DFT results

| crystal | space group | theory | remark | formation energy [eV/atom] |
|---|---|---|---|---|
| tetragonal LaAgMoWO₈ | I4̄, no. 82 | LDA | doubtful: it includes the strain energy of another functional's geometry | -2.49 |
| Pd3Ge4 | R-3m | PBEsol | - | -0.33 |
| VGa2Al8 | P-1 | HSE06 | doubtful: it includes the strain energy of another functional's geometry | -0.06 |
| orthorhombic Ni₂Al | Pnma, no. 62 | vdW-DF2 | doubtful: it includes the strain energy of another functional's geometry | -0.48 |
| In6As5P | P31m | LDA | doubtful: it includes the strain energy of another functional's geometry | -0.22 |
| UPdIn | P-62m | MACE-MPA-0 (machine-learned potential) | - | -0.21 |
| Sc2CoAl3 | P63/mmc | PBEsol | - | -0.55 |
| rhombohedral CsAcS₂ | R3m, no. 160 | HSE06 | - | -2.05 |
| tetragonal YPd₇Si₂ | I4/mmm, no. 139 | r2SCAN+D3(BJ) | doubtful: it includes the strain energy of another functional's geometry | -0.78 |
| trigonal SrMgAu₂Ge₂ | P3̄m1, no. 164 | PBEsol | - | -0.55 |
| CaAuAs | P-6m2 | PBEsol | - | -0.85 |
| Ti3VMo4Pd4 | I4mm | r2SCAN+SOC | - | -0.37 |
| orthorhombic GaB₂As₂Sb | Imm2, no. 44 | r2SCAN | - | 0.09 |
| orthorhombic CsK₂Br₃ | Immm, no. 71 | PBEsol | - | -1.85 |
| tetragonal MgPt₄Pd₄ | I4/mmm, no. 139 | HSE06 | - | -0.33 |
| cubic NaLi₃Ti₄Ir₄Sn₄ | P4̄3m, no. 215 | LDA | doubtful: it includes the strain energy of another functional's geometry | -0.63 |